DFT results

compound, symmetry, system, theory, remark, K_0 [GPa]
AuAg, No. 166, -, PET-OMat-S (machine-learned potential), -, 109
RbLiGeF₆, No. 149, -, GGA-PBEsol, -, 30
Sc3In, Pm-3m, -, vdW-DF2, -, 58
MnRu₅Si₄, No. 123, -, r²SCAN, not the ground state, 250
Ti₆NiPt, No. 200, -, PET-OMat-S (machine-learned potential), -, 140
MgZrSe₂, No. 194, -, MACE-MPA-0+D3(BJ) (machine-learned potential), -, 102
TaCo, No. 11, -, GGA-PBEsol, doubtful: it relaxed to a cell whose proportions differ from the given one's by over 8%, 249
LuRu, No. 221, fixed ScRu cell, r²SCAN, -, 213
Cd₂HgZnSe₄, No. 6, -, Stillinger-Weber (force field), -, 57
UAgAl, No. 194, -, SevenNet-l3i5 (machine-learned potential), -, 95
KRuO₃, No. 221, -, GGA-PBEsol, -, 188
Zr₃TiC₂Ga₂, No. 156, -, PET-MAD-S 1.6 (machine-learned potential), -, 130